Within TASK on r2SCAN geometries, the (2,4) single Shockley-type stacking fault on (0001) in SiC [P6_3mc] (6H polytype, Zhdanov notation read towards the Si face, fault repeat distance 45 Å) (remark: not checked against measurements) is found to have a calculated narrowing of the energy gap E_g of 0.176 eV, a ΔE_VBM (E_VBM minus that of the perfect crystal) of 0.013 eV and a conduction band minimum relative to that of the pristine bulk of -0.162 eV.
The antiphase boundary on (110) in InAs [F-43m] (after sliding sideways from the ideal structure, under 3% tensile strain along the plane's normal, counting the work against that constant stress, repeated every 31 Å) was studied in TASK on r2SCAN geometries (remark: not checked against measurements), where its calculated narrowing of the energy gap E_g equals 0.312 eV, its ΔE_VBM (E_VBM minus that of the perfect crystal) equals 0.267 eV and its conduction band minimum relative to that of the pristine bulk equals -0.045 eV.